Ti-doped tetragonal HfO₂ (P42/nmc) with 3.12% of the cation sites substituted, stress-free, Hf₃₁TiO₆₄ SQS supercell, one configuration; DFT (LDA) (remark: not checked against measurements); ε∞ (mean): 5.27
t-phase Hf₀.₅Zr₀.₅O₂ (P42/nmc) with 6.25% Gd (cation-site basis) and 1.56% compensating O vacancies (O-site basis), lattice-matched to the polar phase's (111) plane under +1% biaxial strain, own minimum-energy orientation, cation disorder from a single Hf₁₅Zr₁₅Gd₂O₆₃ SQS; DFT-r2SCAN (remark: not checked against measurements; the tetragonal cell is distorted, and is tetragonal only on average); ε∞ (mean): 4.80
Sc,F-codoped t-HfO₂ (P42/nmc) with 12.5% Sc on the cation sublattice and 6.25% F on the anion sublattice, stress-free, Hf₂₈Sc₄O₆₀F₄ SQS supercell, one configuration; DFT-HSE06 (remark: not checked against measurements; the tetragonal cell is distorted, and is tetragonal only on average); ε∞ (mean): 4.27
Nb,N-codoped t-ZrO₂ (P42/nmc) with 3.12% Nb on the cation sublattice and 1.56% N on the anion sublattice, stress-free, Zr₃₁NbO₆₃N SQS supercell, one configuration; DFT-HSE06 (remark: not checked against measurements); ε∞ (mean): 4.81
t-phase ZrO₂ (P42/nmc) with 6.25% Sc (cation-site basis) and 1.56% compensating O vacancies (O-site basis), lattice-matched to the polar phase's (111) plane under +2% biaxial strain, own minimum-energy orientation, cation disorder from a single Zr₃₀Sc₂O₆₃ SQS; DFT-r2SCAN (remark: not checked against measurements; the tetragonal cell is distorted, and is tetragonal only on average); ε∞ (mean): 4.95
t-phase Hf₀.₅Zr₀.₅O₂ (P42/nmc) with 3.12% Be (cation-site basis) and 1.56% compensating O vacancies (O-site basis), lattice-matched to the polar phase's (111) plane under +2% biaxial strain, own minimum-energy orientation, cation disorder from a single Zr₁₆Hf₁₅BeO₆₃ SQS; DFT-r2SCAN (remark: not checked against measurements; the tetragonal cell is distorted, and is tetragonal only on average); ε∞ (mean): 4.78
Ce-doped tetragonal Hf₀.₅Zr₀.₅O₂ (P42/nmc) with 6.25% of the cation sites substituted, lattice-matched to the polar phase's (001) plane under -2% biaxial strain, own minimum-energy orientation, cation disorder from a single Hf₁₅Zr₁₅Ce₂O₆₄ SQS; r²SCAN+rVV10 (remark: not checked against measurements); ε∞ (mean): 5.10
t-phase Hf₀.₅Zr₀.₅O₂ (P42/nmc) with 12.5% Ga (cation-site basis) and 3.12% compensating O vacancies (O-site basis), lattice-matched to the polar phase's (111) plane under +2% biaxial strain, own minimum-energy orientation, cation disorder from a single Hf₁₄Zr₁₄Ga₄O₆₂ SQS; DFT-PBEsol (remark: not checked against measurements; the tetragonal cell is distorted, and is tetragonal only on average); ε∞ (mean): 5.14
gadolinium–scandium co-doped tetragonal HfO₂ (P42/nmc), on 6.25% and 6.25% of cation sites respectively, with 3.12% of O sites vacant as compensation, stress-free, Hf₂₈Gd₂Sc₂O₆₂ SQS supercell, one configuration; DFT (LDA) (remark: not checked against measurements; the tetragonal cell is distorted, and is tetragonal only on average); ε∞ (mean): 5.09
tetragonal (P42/nmc) ZrO2, clamped to the polar phase's (111) plane at +2% biaxial strain, in its own lowest orientation; DFT-r2SCAN (remark: not checked against measurements); ε∞ (mean): 5.04
P42/nmc Hf₀.₅Zr₀.₅O₂ containing 3.12% uncompensated V_O per O site, lattice-matched to the polar phase's (111) plane under 0% biaxial strain, own minimum-energy orientation, cation disorder from a single Hf₁₆Zr₁₆O₆₂ SQS; r²SCAN+rVV10 (remark: not checked against measurements); ε∞ (mean): 5.35
t-phase HfO₂ (P42/nmc) with 3.12% Be (cation-site basis) and 1.56% compensating O vacancies (O-site basis), stress-free, Hf₃₁BeO₆₃ SQS supercell, one configuration; DFT-PBEsol (remark: not checked against measurements; the tetragonal cell is distorted, and is tetragonal only on average; the cell is held, and may deform if free); ε∞ (mean): 5.05
monoclinic (P21/c) ZrO₂ with La on 12.5% and Ti on 6.25% of cation sites and compensating vacancies on 3.12% of O sites, stress-free, Zr₂₆La₄Ti₂O₆₂ SQS supercell, one configuration; DFT-r2SCAN (remark: not checked against measurements); ε∞ (mean): 4.85
Sc,Cl-codoped monoclinic ZrO₂ (P21/c) with Sc on 3.12% of cation sites and Cl on 1.56% of anion sites, stress-free, Zr₃₁ScO₆₃Cl SQS supercell, one configuration; DFT-PBEsol (remark: not checked against measurements); ε∞ (mean): 5.35
polar orthorhombic (Pca21) HfO2 with La on 6.25% of the cation sites and F on 3.12% of the anion sites, stress-free, one quasi-random Hf30La2O62F2 cell; r²SCAN+rVV10 (remark: not checked against measurements); ε∞ (mean): 4.65
gadolinium–titanium co-doped tetragonal ZrO₂ (P42/nmc), on 6.25% and 3.12% of cation sites respectively, with 1.56% of O sites vacant as compensation, stress-free, Zr₂₉Gd₂TiO₆₃ SQS supercell, one configuration; r²SCAN+rVV10 (remark: not checked against measurements); ε∞ (mean): 5.07